DFT results

Within ωB97M-V//ωB97X-D3(BJ), gas-phase fragmentation of the SiFBrI⁻ anion to SiBrI⁻ and atomic fluorine (remark: not checked against measurements) is found to have a dissociation energy at 0 K of 6.18 eV. Within ωB97M-V//ωB97X-D3(BJ), the gas-phase dissociation Sn(NMe2)3⁻ → Sn(NMe2)2 + NMe2⁻ (remark: not checked against measurements) is found to have a dissociation energy at 0 K of 2.62 eV. the gas-phase dissociation InMe2(OSiH3)⁺ → InMe2⁺ + SiH3O was studied in ωB97M-V//ωB97X-D3(BJ) (remark: not checked against measurements), where its dissociation energy at 0 K equals 1.30 eV. Within ωB97M-V//ωB97X-D3(BJ), the gas-phase dissociation NiI2⁻ → NiI + I⁻ (remark: not checked against measurements) is found to have a dissociation energy at 0 K of 2.74 eV. Within ωB97M-V//ωB97X-D3(BJ), the Br⁻ + CH2I dissociation channel of the weakly bound gas-phase adduct CH2BrI⁻ (remark: not checked against measurements) is found to have a dissociation energy at 0 K of 0.59 eV. Within ωB97M-V//ωB97X-D3(BJ), the gas-phase dissociation Ir(C5Me5)⁻ → Ir + C5Me5⁻ (remark: not checked against measurements; includes a large, rough spin-orbit shift) is found to have a dissociation energy at 0 K of 2.60 eV. the gas-phase dissociation Co(MeCp)2⁻ → Co(MeCp) + MeCp⁻ was studied in ωB97M-V//ωB97X-D3(BJ) (remark: not checked against measurements), where its dissociation energy at 0 K equals 2.75 eV. Within ωB97M-V//ωB97X-D3(BJ), the gas-phase dissociation Co(CO)2(NO)(N2)⁻ (in loosely held pieces) → Co(CO)2(NO)⁻ + N2 (remark: not checked against measurements; spin-contaminated) is found to have a dissociation energy at 0 K of 0.07 eV. the gas-phase dissociation Co(MeCp)2⁺ → Co(MeCp) + MeCp⁺ was studied in ωB97M-V//ωB97X-D3(BJ) (remark: not checked against measurements; the double hybrid and the other functionals disagree; a ground state's spin is unsure), where its dissociation energy at 0 K equals 6.26 eV. the gas-phase dissociation AlBr3(NCMe)⁺ → AlBr2(NCMe) + Br⁺ (NCMe: acetonitrile) was studied in ωB97M-V//ωB97X-D3(BJ) (remark: not checked against measurements), where its dissociation energy at 0 K equals 7.16 eV. gas-phase fragmentation of the Zr(O)H⁻ anion to ZrH⁻ and atomic oxygen was studied in ωB97M-V//ωB97X-D3(BJ) (remark: not checked against measurements), where its dissociation energy at 0 K equals 8.29 eV. Within ωB97M-V//ωB97X-D3(BJ), the gas-phase dissociation Al(NEtMe)3⁺ → Al(NEtMe)2⁺ + NEtMe (remark: not checked against measurements) is found to have a dissociation energy at 0 K of 2.19 eV. Within ωB97M-V//ωB97X-D3(BJ), the gas-phase dissociation RuCp(allyl)(CO)⁺ → Ru(allyl)(CO) + Cp⁺ (remark: not checked against measurements) is found to have a dissociation energy at 0 K of 5.45 eV. the Ir(NH2)⁺ + Cl dissociation pathway of isolated IrCl(NH2)⁺ was studied in ωB97M-V//ωB97X-D3(BJ) (remark: not checked against measurements), where its dissociation energy at 0 K equals 3.10 eV. Within ωB97M-V//ωB97X-D3(BJ), the NbI3⁺ + I dissociation pathway of isolated NbI4⁺ (remark: not checked against measurements; includes a large, rough spin-orbit shift; unsure, as CCSD(T) disagrees) is found to have a dissociation energy at 0 K of 2.84 eV. the fragmentation of gas-phase CF3CO⁺ to CO⁺ and neutral CF3 (parent molecule: trifluoroacetyl radical) was studied in ωB97M-V//ωB97X-D3(BJ) (remark: not checked against measurements), where its dissociation energy at 0 K equals 5.94 eV. Within ωB97M-V//ωB97X-D3(BJ), the gas-phase dissociation Si(OMe)3(OCH2CF3)⁺ → Si(OMe)2(OCH2CF3) + OCH3⁺ (rearranged) (remark: not checked against measurements) is found to have a dissociation energy at 0 K of 2.80 eV. the WBr⁺ + O dissociation pathway of isolated WOBr⁺ was studied in ωB97M-V//ωB97X-D3(BJ) (remark: not checked against measurements), where its dissociation energy at 0 K equals 6.82 eV. the gas-phase dissociation NbO(OMe)3⁺ → Nb(OMe)3 + O⁺ was studied in ωB97M-V//ωB97X-D3(BJ) (remark: not checked against measurements), where its dissociation energy at 0 K equals 11.79 eV. Within ωB97M-V//ωB97X-D3(BJ), the gas-phase dissociation Ta(O)H(OiPr)2⁺ (rearranged) → TaO(OiPr)2⁺ + H (remark: not checked against measurements) is found to have a dissociation energy at 0 K of 3.33 eV. Within ωB97M-V//ωB97X-D3(BJ), the gas-phase dissociation GeMe2Br⁺ → GeMe2⁺ + Br (remark: not checked against measurements) is found to have a dissociation energy at 0 K of 3.44 eV. Within ωB97M-V//ωB97X-D3(BJ), the AlH2 + Cl⁺ dissociation channel of isolated AlH2Cl⁺ (remark: not checked against measurements) is found to have a dissociation energy at 0 K of 7.47 eV. Within ωB97M-V//ωB97X-D3(BJ), gas-phase fragmentation of the PHBr2⁻ anion to PHBr⁻ and atomic bromine (remark: not checked against measurements) is found to have a dissociation energy at 0 K of 2.61 eV. Within ωB97M-V//ωB97X-D3(BJ), the gas-phase dissociation C6H5Cl⁻ (much stretched) → Ph⁻ + Cl (parent molecule: chlorobenzene) (remark: not checked against measurements; the ion is at best metastable) is found to have a dissociation energy at 0 K of 2.73 eV.